According to PBE, SrCaPt [#216] has a theoretical density of 5.73 g/cm3, an E_hull (compound itself excluded from the hull) of 50 meV/atom, an E_coh per atom of 3.71 eV/atom and a total DOS at the Fermi energy of 0.21 per eV per atom.

At the PBE level, Th₇Ni₃ [#186] shows a theoretical density of 11.45 g/cm3, an E_hull (compound itself excluded from the hull) of -19 meV/atom, an E_coh per atom of 6.11 eV/atom and a total DOS at the Fermi energy of 1.21 per eV per atom.

At the r2SCAN+rVV10 level, KScAsF [#123] shows a theoretical density of 3.43 g/cm3, an E_hull (compound itself excluded from the hull) of 356 meV/atom, an E_coh per atom of 4.20 eV/atom and a total DOS at the Fermi energy of 0.01 per eV per atom.

At the r2SCAN+rVV10 level, CsCuThTe₃ [#63] shows a theoretical density of 6.25 g/cm3, an E_hull (compound itself excluded from the hull) of -42 meV/atom and an E_coh per atom of 4.32 eV/atom.

According to r²SCAN, Hf2CuSi4 [Cmcm] has a theoretical density of 8.15 g/cm3, an E_hull (compound itself excluded from the hull) of 3 meV/atom, an E_coh per atom of 5.56 eV/atom and a total DOS at the Fermi energy of 0.25 per eV per atom.

In the lab, HgGa2Se4 (I-4) shows a density of 6.18 g/cm³ (defect chalcopyrite). According to r²SCAN, defect chalcopyrite HgGa₂Se₄ [#82] has a theoretical density of 5.95 g/cm3, an E_hull (compound itself excluded from the hull) of -31 meV/atom and an E_coh per atom of 2.93 eV/atom.

Measurements on KBr (Fm-3m) find a cohesive energy of 138.6 kcal/mol. Measurements on KBr (NaCl type, Fm-3m) find a density of 2.75 g/cm³ (293 K, X-ray). According to r²SCAN, B2 KBr has a theoretical density of 3.14 g/cm3, an E_hull (compound itself excluded from the hull) of 52 meV/atom and an E_coh per atom of 3.03 eV/atom.

At the PBEsol level, MgOsSi [#62] shows a theoretical density of 9.13 g/cm3 and a total DOS at the Fermi energy of 0.64 per eV per atom.

According to r2SCAN+rVV10, Na₃LuBr₆ [#5] has a theoretical density of 4.07 g/cm3, an E_hull (compound itself excluded from the hull) of 5 meV/atom and an E_coh per atom of 3.59 eV/atom.

According to r²SCAN, Hf₂InB₂ [#187] has a theoretical density of 11.12 g/cm3, an E_hull (compound itself excluded from the hull) of -36 meV/atom, an E_coh per atom of 6.28 eV/atom and a total DOS at the Fermi energy of 0.23 per eV per atom.

According to r2SCAN+rVV10, AgH [#216] has a theoretical density of 8.10 g/cm3 and an E_coh per atom of 2.55 eV/atom.

At the PBE level, Pd₂CuSb [#225] shows a theoretical density of 10.19 g/cm3, an E_hull (compound itself excluded from the hull) of 36 meV/atom, an E_coh per atom of 3.70 eV/atom and a total DOS at the Fermi energy of 0.40 per eV per atom.